Computed values

[TASK on r2SCAN geometries] Al-doped ZnO (P63mc, 6.25% of Zn sites substituted, 2.6×10²¹ cm⁻³), non-SOC calculation, ordered array of neutral impurities, host at its undoped r2SCAN lattice constants (remark: the same calculation in HSE06 missed its lab check): Fermi level above the valence band edge = 3.601 eV, rise of the absorption edge = 1.770 eV, optical effective mass of the electrons = 0.567 m_e, unscreened plasma energy = 2.54 eV
[LAK on r2SCAN geometries] S-substituted GaN (P63mc, N-site dopant fraction 1.39%, dopant density 6.1×10²⁰ cm⁻³), non-SOC calculation, ordered array of neutral impurities, host at its undoped r2SCAN lattice constants (remark: the same calculation in HSE06 missed its lab check): Fermi level above the valence band edge = 3.636 eV, rise of the absorption edge = 1.057 eV, optical effective mass of the electrons = 0.375 m_e, unscreened plasma energy = 1.50 eV
[TASK on r2SCAN geometries] InAs:Sn (F-43m, [Sn] = 1.1×10²¹ cm⁻³, 6.25% of the In sublattice), periodically repeated neutral impurity, at the pure host's r2SCAN+rVV10 lattice constants, SOC not included (remark: the same calculation in HSE06 missed its lab check; the sampled k-points may miss some valleys): Fermi level above the valence band edge = 1.796 eV, rise of the absorption edge = 1.280 eV
[TASK on r2SCAN geometries] zinc-blende SiC (3C, F-43m) with 3.7% As substitution on the Si sublattice (1.8×10²¹ dopants/cm³), non-SOC calculation, ordered array of neutral impurities, host at its undoped r2SCAN lattice constants (remark: the same calculation in HSE06 missed its lab check): Fermi level above the valence band edge = 2.697 eV, optical effective mass of the electrons = 0.360 m_e, unscreened plasma energy = 2.62 eV
[r²SCAN] cubic SiC (3C, F-43m) doped with 7.6×10²⁰ cm⁻³ Te (1.56% of the C sites), non-SOC calculation, ordered array of neutral impurities, host at its undoped r2SCAN lattice constants (remark: the same calculation in HSE06 missed its lab check; the Fermi level is uncertain): Fermi level above the valence band edge = 2.086 eV
[LAK on r2SCAN geometries] Hf-substituted ZnO (P63mc, Zn-site dopant fraction 1.39%, dopant density 5.9×10²⁰ cm⁻³), non-SOC calculation, ordered array of neutral impurities, host at its undoped r2SCAN lattice constants (remark: the same calculation in HSE06 missed its lab check): Fermi level above the valence band edge = 2.619 eV, rise of the absorption edge = 1.294 eV, optical effective mass of the electrons = 0.472 m_e, unscreened plasma energy = 1.85 eV
[HSE06 on r2SCAN geometries] Si-doped ZnO (P63mc, 2.78% of Zn sites substituted, 1.2×10²¹ cm⁻³), non-SOC calculation, ordered array of neutral impurities, host at its undoped r2SCAN lattice constants (remark: this method missed its lab check): Fermi level above the valence band edge = 3.943 eV, rise of the absorption edge = 1.653 eV, optical effective mass of the electrons = 0.521 m_e, unscreened plasma energy = 2.50 eV
[LAK on r2SCAN geometries] InAs (F-43m) with Sn replacing 3.7% of the In atoms (6.6×10²⁰ cm⁻³), periodically repeated neutral impurity, at the pure host's r2SCAN+rVV10 lattice constants, SOC not included (remark: the same calculation in HSE06 missed its lab check; the band is ill-defined at some k-points; the Fermi level is uncertain; the sampled k-points may miss some valleys): Fermi level above the valence band edge = 1.759 eV, rise of the absorption edge = 1.291 eV
[TASK on r2SCAN geometries] InGaZnO4 (R3m) with Nb on 11.1% of the Zn sites (1.4×10²¹ cm⁻³), crystal with Ga and Zn in separate layers, periodic array of neutral dopants, at the undoped r2SCAN lattice, no spin-orbit coupling (remark: the same calculation in HSE06 missed its lab check; the Fermi level is uncertain): Fermi level above the valence band edge = 4.072 eV, rise of the absorption edge = 1.410 eV
[LAK on r2SCAN geometries] GaAs (F-43m) with S on 3.12% of the As sites (6.9×10²⁰ cm⁻³), periodic array of neutral dopants, at the undoped r2SCAN lattice, no spin-orbit coupling (remark: the same calculation in HSE06 missed its lab check; the sampled k-points may miss some valleys): Fermi level above the valence band edge = 1.933 eV, rise of the absorption edge = 0.570 eV, optical effective mass of the electrons = 0.228 m_e, unscreened plasma energy = 2.04 eV
[r²SCAN] GaAs (F-43m) with Si replacing 3.7% of the Ga atoms (8.1×10²⁰ cm⁻³), non-SOC calculation, ordered array of neutral impurities, host at its undoped r2SCAN lattice constants (remark: the same calculation in HSE06 missed its lab check; the sampled k-points may miss some valleys): Fermi level above the valence band edge = 1.622 eV, rise of the absorption edge = 0.739 eV, optical effective mass of the electrons = 0.206 m_e, unscreened plasma energy = 2.33 eV
[LAK on r2SCAN geometries] W-doped SnO2 (P42/mnm, 2.08% of Sn sites substituted, 5.7×10²⁰ cm⁻³), non-SOC calculation, ordered array of neutral impurities, host at its undoped r2SCAN lattice constants (remark: the same calculation in HSE06 missed its lab check): Fermi level above the valence band edge = 3.074 eV, rise of the absorption edge = 1.018 eV, optical effective mass of the electrons = 0.358 m_e, unscreened plasma energy = 1.49 eV
[TASK on r2SCAN geometries] monoclinic β-Ga2O3 (C2/m) with 2.78% of the O atoms replaced by F (1.6×10²¹ cm⁻³), ordered array of neutral impurities, 3 nearest-neighbor Ga of which 1 tetrahedral, pure host's r2SCAN lattice, local symmetry Cs, spin-orbit coupling neglected (remark: the same calculation in HSE06 missed its lab check; another form is close in energy, and other methods may prefer it): Fermi level above the valence band edge = 5.210 eV, rise of the absorption edge = 1.167 eV, optical effective mass of the electrons = 0.494 m_e, unscreened plasma energy = 2.10 eV
[r²SCAN] InGaZnO4 (R3m) with Hf on 6.25% of the Zn sites (7.7×10²⁰ cm⁻³), crystal with Ga and Zn in separate layers, periodic array of neutral dopants, at the undoped r2SCAN lattice, no spin-orbit coupling (remark: the same calculation in HSE06 missed its lab check): Fermi level above the valence band edge = 3.183 eV, rise of the absorption edge = 1.462 eV, optical effective mass of the electrons = 0.500 m_e, unscreened plasma energy = 2.06 eV
[TASK on r2SCAN geometries] F-doped InGaZnO4 (R3m, 1.56% of O sites, 7.7×10²⁰ cm⁻³), crystal with Ga and Zn in separate layers, periodic array of neutral dopants, site beside 1 Ga and 3 Zn, at the undoped r2SCAN lattice, site symmetry 3m, no spin-orbit coupling (remark: the same calculation in HSE06 missed its lab check; another form is close in energy, and other methods may prefer it): Fermi level above the valence band edge = 3.570 eV, rise of the absorption edge = 0.902 eV, optical effective mass of the electrons = 0.401 m_e, unscreened plasma energy = 1.62 eV
[HSE06 on r2SCAN geometries] Si-doped GaN (P63mc, 6.25% of Ga sites substituted, 2.7×10²¹ cm⁻³), non-SOC calculation, ordered array of neutral impurities, host at its undoped r2SCAN lattice constants (remark: this method missed its lab check; the Fermi level is uncertain): Fermi level above the valence band edge = 4.843 eV, rise of the absorption edge = 1.983 eV
[r²SCAN] ZnO (P63mc) with In on 2.78% of the Zn sites (1.2×10²¹ cm⁻³), periodic array of neutral dopants, at the undoped r2SCAN lattice, no spin-orbit coupling (remark: the same calculation in HSE06 missed its lab check): Fermi level above the valence band edge = 2.292 eV, rise of the absorption edge = 1.197 eV, optical effective mass of the electrons = 0.480 m_e, unscreened plasma energy = 1.84 eV
[TASK on r2SCAN geometries] SiGe (F-43m) with Bi on 3.7% of the Si sites (8.7×10²⁰ cm⁻³), ordered alloy, periodic array of neutral dopants, at the undoped r2SCAN lattice, no spin-orbit coupling (remark: the same calculation in HSE06 missed its lab check; the Fermi level is uncertain): Fermi level above the valence band edge = 1.300 eV
[r²SCAN] Sb-doped ZnO (P63mc, 6.25% of Zn sites substituted, 2.6×10²¹ cm⁻³), periodic array of neutral dopants, at the undoped r2SCAN lattice, site symmetry 1, no spin-orbit coupling (remark: the same calculation in HSE06 missed its lab check; another form is close in energy, and other methods may prefer it; the Fermi level is uncertain): Fermi level above the valence band edge = 3.070 eV, rise of the absorption edge = 2.067 eV
[TASK on r2SCAN geometries] GaAs (F-43m) with Si replacing 3.12% of the Ga atoms (6.9×10²⁰ cm⁻³), non-SOC calculation, ordered array of neutral impurities, host at its undoped r2SCAN lattice constants (remark: the same calculation in HSE06 missed its lab check; the sampled k-points may miss some valleys): Fermi level above the valence band edge = 2.114 eV, rise of the absorption edge = 0.636 eV, optical effective mass of the electrons = 0.211 m_e, unscreened plasma energy = 2.12 eV
[LAK on r2SCAN geometries] GaAs:Si (F-43m, [Si] = 1.4×10²¹ cm⁻³, 6.25% of the Ga sublattice), non-SOC calculation, ordered array of neutral impurities, host at its undoped r2SCAN lattice constants (remark: the same calculation in HSE06 missed its lab check; the sampled k-points may miss some valleys): Fermi level above the valence band edge = 2.020 eV, rise of the absorption edge = 0.672 eV, optical effective mass of the electrons = 0.251 m_e, unscreened plasma energy = 2.75 eV
[LAK on r2SCAN geometries] In-substituted ZnO (P63mc, Zn-site dopant fraction 1.39%, dopant density 5.9×10²⁰ cm⁻³), non-SOC calculation, ordered array of neutral impurities, host at its undoped r2SCAN lattice constants (remark: the same calculation in HSE06 missed its lab check): Fermi level above the valence band edge = 2.216 eV, rise of the absorption edge = 0.841 eV, optical effective mass of the electrons = 0.404 m_e, unscreened plasma energy = 1.42 eV
[r²SCAN] monoclinic β-Ga2O3 (C2/m) with 4.17% of the Ga atoms replaced by Si (1.6×10²¹ cm⁻³), uncharged dopants in a regular array, each next to 4 oxygen atoms, r2SCAN lattice as before doping, mirror-only site symmetry, SOC ignored (remark: the same calculation in HSE06 missed its lab check): Fermi level above the valence band edge = 4.290 eV, rise of the absorption edge = 1.338 eV, optical effective mass of the electrons = 0.489 m_e, unscreened plasma energy = 2.11 eV
[LAK on r2SCAN geometries] As-doped Si3Ge (P-4m2, 3.12% of Ge sites substituted, 3.8×10²⁰ cm⁻³), non-SOC calculation, ordered alloy host at its undoped r2SCAN lattice constants, periodic neutral impurity array (remark: the same calculation in HSE06 missed its lab check; the sampled k-points may miss some valleys): Fermi level above the valence band edge = 1.135 eV, optical effective mass of the electrons = 0.438 m_e, unscreened plasma energy = 1.09 eV
[r²SCAN] SiGe (F-43m) with Sb replacing 3.7% of the Si atoms (8.7×10²⁰ cm⁻³), non-SOC calculation, ordered alloy host at its undoped r2SCAN lattice constants, periodic neutral impurity array (remark: the same calculation in HSE06 missed its lab check): Fermi level above the valence band edge = 1.018 eV, optical effective mass of the electrons = 0.379 m_e, unscreened plasma energy = 1.78 eV
[LAK on r2SCAN geometries] cubic SiC (3C, F-43m) doped with 4.5×10²⁰ cm⁻³ N (0.926% of the C sites), non-SOC calculation, ordered array of neutral impurities, host at its undoped r2SCAN lattice constants (remark: the same calculation in HSE06 missed its lab check): Fermi level above the valence band edge = 2.400 eV, optical effective mass of the electrons = 0.338 m_e, unscreened plasma energy = 1.35 eV
[TASK on r2SCAN geometries] GaAs (F-43m) with S replacing 3.7% of the As atoms (8.1×10²⁰ cm⁻³), non-SOC calculation, ordered array of neutral impurities, host at its undoped r2SCAN lattice constants (remark: the same calculation in HSE06 missed its lab check; the Fermi level is uncertain; the sampled k-points may miss some valleys): Fermi level above the valence band edge = 2.214 eV, rise of the absorption edge = 0.741 eV
[r²SCAN] GaAs:Se (F-43m, [Se] = 1.4×10²¹ cm⁻³, 6.25% of the As sublattice), non-SOC calculation, ordered array of neutral impurities, host at its undoped r2SCAN lattice constants (remark: the same calculation in HSE06 missed its lab check; the Fermi level is uncertain; the sampled k-points may miss some valleys): Fermi level above the valence band edge = 1.809 eV, rise of the absorption edge = 0.968 eV
[TASK on r2SCAN geometries] Ta-doped InGaZnO4 (R3m, 6.25% of In sites, 7.7×10²⁰ cm⁻³), ordered uncharged dopants in a crystal with separate gallium and zinc layers, r2SCAN-optimized lattice of the undoped material, spin-orbit effects ignored (remark: the same calculation in HSE06 missed its lab check; the Fermi level is uncertain): Fermi level above the valence band edge = 3.880 eV, rise of the absorption edge = 1.243 eV
[LAK on r2SCAN geometries] heavily doped β-Ga2O3 (C2/m) in which Ta occupies 1.67% of the Ga positions (N_Ta = 6.3×10²⁰ cm⁻³), periodic supercell, dopant charge state q = 0, site next to 6 O, undoped r2SCAN cell parameters, SOC not included (remark: the same calculation in HSE06 missed its lab check): Fermi level above the valence band edge = 4.100 eV, rise of the absorption edge = 0.863 eV, optical effective mass of the electrons = 0.402 m_e, unscreened plasma energy = 1.47 eV
[TASK on r2SCAN geometries] Ge-doped InGaZnO4 (R3m, 6.25% of Ga sites, 7.7×10²⁰ cm⁻³), ordered uncharged dopants in a crystal with separate gallium and zinc layers, r2SCAN-optimized lattice of the undoped material, spin-orbit effects ignored (remark: the same calculation in HSE06 missed its lab check): Fermi level above the valence band edge = 3.508 eV, rise of the absorption edge = 0.840 eV, optical effective mass of the electrons = 0.396 m_e, unscreened plasma energy = 1.63 eV
[TASK on r2SCAN geometries] β-Ga2O3 (C2/m) with Sn on 1.67% of the Ga sites (6.3×10²⁰ cm⁻³), periodic array of neutral dopants, site beside 6 O, at the undoped r2SCAN lattice, site symmetry m, no spin-orbit coupling (remark: the same calculation in HSE06 missed its lab check): Fermi level above the valence band edge = 4.745 eV, rise of the absorption edge = 0.694 eV, optical effective mass of the electrons = 0.410 m_e, unscreened plasma energy = 1.46 eV